DFT results

According to PBEsol, Al6As3SbP2 (space group Cm) has a K_0 of 73 GPa.

According to r2SCAN, CsKO2Tl2 (space group P-1) has a static dielectric constant κ of 10.

According to RPBE, KNaSe (space group F-43m) (remark: doubtful: it includes the strain energy of another functional's geometry) has a ΔH_mix relative to K2Se (Fm-3m) and Na2Se (Fm-3m) of 51.36 meV atom⁻¹.

At the r2SCAN level, In3Al2AsSb4 (space group Imm2) shows a lattice parameter a of 4.451 Å, a lattice parameter b of 4.469 Å, a c-axis lattice parameter of 31.49 Å, a ρ of 5.092 g/cm^3, a mean nearest-neighbor separation of 2.694 Å and a mean nearest-neighbour (NN) distance of indium for a coordination number of 4 of 2.787 Å.

At the rev-vdW-DF2 level, a 2D sheet of S2Se2SnZr (space group P2/m) (1-layer slab) shows a formation energy from the elements of -0.8 eV per atom.

At the r2SCAN level, the (001) N3Ta2Ti surface (space group I4/mmm) (19.5 Å thick) (remark: doubtful: it includes the strain energy of another functional's geometry) shows a surface formation energy of 1.0 J m⁻².

At the PET-MAD-S 1.6 (machine-learned potential) level, a neutral Hf vacancy (V_Hf) in a sheet of HfSTe (36-atom host supercell, chemical potentials taken from the elemental phases) shows a formation energy E_f of 5.4 eV.

At the PBEsol level, the (110) Ag2LaMg surface (space group Fm-3m) (7.6 Å thick) shows a surface formation energy of 0.9 J m⁻².

According to PBE, ordered Al0.5In0.5N (space group P3m1) (remark: doubtful: the cell and its end members may not have kept one structure) has a ΔH_mix relative to AlN (P63mc) and InN (P63mc) of 126.4 meV atom⁻¹.

At the PBE+D3(BJ) level, a 2D sheet of ordered GaSe0.5S0.5 (space group R3m) (N = 3 layers) (remark: doubtful) shows an ionization energy of 5.9 eV.

According to vdW-DF-C09, the (001) LaO3Y surface (space group C2/m) (22.9 Å thick) (remark: doubtful: it includes the strain energy of another functional's geometry) has a surface formation energy of 1.1 J m⁻².

According to PBE+D3(BJ), a neutral Si vacancy in chalcopyrite BeSiN2 (space group I-42d) (32-atom cell, from the pure elements) (remark: doubtful: it includes the strain energy of another functional's geometry) has a formation energy E_f of 9.4 eV.

According to PBEsol, the (110) BeCoFeSi surface (space group F-43m) (9.4 Å thick) (remark: doubtful) has a mean nearest-neighbor separation of 2.280 Å, a vertical distance between the film's topmost and bottommost nuclei of 7.573 Å and a smallest interatomic separation of 2.265 Å.

At the r2SCAN level, Sb replacing Se (Sb_Se) (site 3 of 3) in ordered CdSe0.75Te0.25 (space group P3m1) (Sb doping level: 8.33%) (remark: doubtful: the moment doesn't fit the electron count, so bands are partly filled on this k-mesh) shows a calculated largest energy gap near the Fermi level of 0.427 eV and a calculated energy gap between occupied and unoccupied states of 0.000 eV.

According to revPBE, the (110) CsCl-type AgLi surface (9.0 Å thick) has a density of states within about 0.2 eV of the Fermi energy of 0.322 states/eV per atom.

At the PBEsol+D3(BJ) level, Ga replacing Si (Ga_Si) in SSeSi (space group P3m1) (1-in-9 replacement) (remark: doubtful: the moment doesn't fit the electron count, so bands are partly filled on this k-mesh) shows a net spin magnetisation per cell of 0.737 Bohr magnetons and a maximum site-projected spin moment of 0.059 Bohr magnetons.

At the HSE06 level, O2Ti (space group Fd-3m) shows a calculated largest energy gap near the Fermi level of 4.849 eV and a calculated energy gap between occupied and unoccupied states of 4.849 eV. When O2Ti (phase not stated) is measured, the band gap is 3.1 eV (approximate).

At the WC level, a neutral H interstitial in TaW3Si8 (space group C2/m) (36-atom cell, from the pure elements) (remark: doubtful: it includes the strain energy of another functional's geometry) shows a formation energy E_f of 0.5 eV.

According to AM05, the (11-20) CCdSSi surface (space group P3m1) (10.0 Å thick) has an E_vac − E_CBM of 3.7 eV.

According to LDA, a neutral Zr vacancy in a sheet of ZrS2 (under -0.75% of biaxial strain in its plane, 36-atom cell) has a vacuum work function of 6.8 eV.

According to PBEsol, a neutral S vacancy (V_S) (site 5 of 5) in a sheet of S5SeW3 (27-atom supercell) (remark: doubtful) has an ionization energy of 5.4 eV.

According to EAM (force field), AgCu2Pt (space group Pmm2) has a lowest ω_opt(Γ) (< 0 if imaginary) of 78.54 cm-1.

At the WC level, the (110) B2 AlPt surface (10.9 Å thick) shows a vacuum work function of 4.9 eV.

According to PBEsol, Bi replacing Pb (Bi_Pb) (next to 3 S and 3 Se) in Pb3S2Se (space group C2/m) (Bi doping level: 8.33%) has a calculated energy gap between occupied and unoccupied states of 0.000 eV.

According to PBE+D3(BJ), a (10-10) film of AlAs (about 14 Å thick) has an E_vac − E_CBM of 3.9 eV.

According to PBEsol, the (100) Ge2HfSi2Ti surface (space group C2) (8.7 Å thick) has a density of states within about 0.2 eV of the Fermi energy of 0.460 states/eV per atom.

At the HSE06@PBE level, the (10-10) ordered KCl0.5Br0.5 surface (space group R-3m) (7.6 Å thick) shows a calculated smallest direct gap of 3.824 eV.

At the vdW-DF-cx level, As replacing Se (As_Se) in MoSe2Te2W (space group P-6m2) (1-in-8 replacement) (remark: doubtful: it includes the strain energy of another functional's geometry) shows a ΔE_sub of 1.2 eV.

According to PBE, BOS2Sc (space group Cc) has an average O nearest-neighbor distance of 1.354 Å and an average S nearest-neighbor distance of 1.838 Å.

At the r2SCAN+rVV10 level, the (110) zinc-blende AlSb surface (4.4 Å thick) shows an E_vac − E_CBM of 3.8 eV. Experiment gives it an electron affinity of 3.65 eV (single crystal, (110) face, photoelectric threshold minus gap).

At the PBEsol level, a sheet of NbWS4 shows a lattice parameter a of 3.231 Å, a lattice parameter b of 5.611 Å, a mean nearest-neighbor separation of 2.411 Å, a vertical distance between the top and bottom atoms of 3.131 Å and a mean nearest-neighbour (NN) distance of sulfur for a coordination number of 3 of 2.427 Å.

At the r2SCAN level, the (001) surface of alpha-PbO2-type SnO2 (space group Pbcn) (5.3 Å film) shows a mean nearest-neighbor separation of 2.002 Å, a vertical distance between the film's topmost and bottommost nuclei of 4.326 Å and a smallest interatomic separation of 1.972 Å.